First-principles data

PBEsol + spin-orbit coupling gives platinum cobalt oxide delafossite a highest phonon energy of 89 meV. r²SCAN predicts that hexagonal PbCuSm in P63mc, #186 has a highest phonon energy of 20 meV. r²SCAN predicts that SrAg2Ge2 in I4/mmm has a highest phonon energy of 29 meV. r²SCAN predicts that orthorhombic CuNi2Ti in Pmmn, #59 has a highest phonon energy of 36 meV. r²SCAN gives Sr2Ni3CuSi2 in P3m1 a highest phonon energy of 47 meV. r²SCAN gives tetragonal CuTmAs2 in P4/nmm, #129 a highest phonon energy of 27 meV. r²SCAN gives YGe2 in Cmmm a highest phonon energy of 30 meV. PBEsol + spin-orbit coupling predicts that PaAs in Fm-3m has a highest phonon energy of 27 meV. r²SCAN gives tetragonal NbTiC2 in P4/mmm, #123 a highest phonon energy of 94 meV. r²SCAN gives orthorhombic PdMgCa in Pnma, #62 a highest phonon energy of 32 meV. r²SCAN gives HoIrSn in P-62m a highest phonon energy of 24 meV. PBEsol + spin-orbit coupling predicts that cubic ordered W0.75Mo0.25 in Fm-3m, #225 has a highest phonon energy of 31 meV. r²SCAN gives orthorhombic ZrSc3N4 in Cmmm, #65 a highest phonon energy of 78 meV. PBEsol + spin-orbit coupling predicts that trigonal Zn2YbSb2 in P-3m1, #164 has a highest phonon energy of 22 meV. PBEsol + spin-orbit coupling gives Sc4Ir7Si6 in Im-3m a highest phonon energy of 51 meV. PBEsol + spin-orbit coupling gives cubic GaAuBa in P213, #198 a highest phonon energy of 26 meV.